DFT results

Calculations on SrPt4P6 (C2/c) (elements: metals) with DFT (r2SCAN) (remark: another defect is cheaper) yield a lowest formation energy of an AB + BA antisite defect pair of 6.28 eV.